Computed values

According to PBEsol+SOC, the Co-Ni-Ag-Al compound CoNi$_{3}$Ag$_{2}$Al$_{6}$ in I4mm has a N(E) within ~0.4 eV of E$_{F}$ of 0.426 states/eV per atom. According to GGA-PBEsol, Fe3CoPdNi in Pm has a N(E) within ~0.4 eV of E$_{F}$ of 1.051 states/eV per atom, a spin polarisation in the vicinity of the Fermi level of -34.32 % and a highest spin moment of any atom of 2.738 Bohr magnetons. According to r²SCAN, Ta$_{3}$Ti$_{3}$C$_{4}$Si$_{2}$ in P$\bar{3}$m1 has a N(E) within ~0.4 eV of E$_{F}$ of 0.329 states/eV per atom. According to OFR2, W$_{2}$Ta$_{2}$S$_{5}$Se$_{3}$ in P3m1 has a N(E) within ~0.4 eV of E$_{F}$ of 0.344 states/eV per atom. According to HSE, Cd substituting for Ag in Ba2AgZn3 in Fmmm (1 in 4) has a N(E) within ~0.4 eV of E$_{F}$ of 0.621 states/eV per atom. According to GGA-PBEsol, Zn at the Pd position (site 4 of 4) in Rh-Pt-Pd compound RhPt$_{4}$Pd$_{7}$ in P$\bar{3}$m1 (14.3% Zn) has a N(E) within ~0.4 eV of E$_{F}$ of 1.371 states/eV per atom. At the HISS level, the titanium tantalum tin telluride TiTaSnTe$_{6}$ in P1 shows a N(E) within ~0.4 eV of E$_{F}$ of 0.302 states/eV per atom. According to r²SCAN, a neutral vacancy on the Cu sublattice in Ag-Cu-Al compound Ag$_{2}$CuAl$_{2}$ in R3m (35-atom cell) has a N(E) within ~0.4 eV of E$_{F}$ of 0.296 states/eV per atom. At the r2SCAN-L level, a neutral vacancy on the Bi sublattice (site 2 of 2) in Zr-Pd-Bi compound ZrPd$_{12}$Bi$_{3}$ in P4/mmm (32-atom cell) shows a N(E) within ~0.4 eV of E$_{F}$ of 0.493 states/eV per atom. According to BEEF-vdW, the Ni-In-Sn-Bi compound Ni$_{4}$In$_{2}$Sn$_{5}$Bi in P$\bar{4}$2m has a N(E) within ~0.4 eV of E$_{F}$ of 0.423 states/eV per atom. According to vdW-DF3-opt2, Sn substituting for Zn in CaZnIn5 in P4/mmm (1 in 4) has a N(E) within ~0.4 eV of E$_{F}$ of 0.396 states/eV per atom. At the r2SCAN+D3(BJ)-ATM level, the tantalum vanadium tungsten carbide Ta$_{4}$V$_{5}$WC$_{5}$ in P3m1 shows a N(E) within ~0.4 eV of E$_{F}$ of 0.405 states/eV per atom. According to r2SCAN+SOC, a neutral Sc antisite on the Se site (next to 1 Ca and 5 Sc) in calcium scandium selenide CaScSe$_{2}$ in P4/nmm (32-atom cell) has a N(E) within ~0.4 eV of E$_{F}$ of 0.453 states/eV per atom. According to r²SCAN, a neutral vacancy on the Al sublattice (site 1 of 3) in Sr-Ca-Ag-Al compound Sr$_{2}$CaAg$_{2}$Al$_{7}$ in C2/m (36-atom cell) has a N(E) within ~0.4 eV of E$_{F}$ of 0.409 states/eV per atom. According to GGA-PBEsol, Hg at the Tl position in potassium thallium telluride KTlTe$_{5}$ in Cm (1 in 4) has a N(E) within ~0.4 eV of E$_{F}$ of 0.319 states/eV per atom. According to GGA-PBEsol, Rb substituting for Cs in Cs2VCl4Br2 in I4/mmm (1 in 8) has a N(E) within ~0.4 eV of E$_{F}$ of 0.451 states/eV per atom, a spin polarisation in the vicinity of the Fermi level of 99.16 %, a total spin moment m$_{s}$ of the cell of 4 Bohr magnetons and a highest spin moment of any atom of 0.977 Bohr magnetons.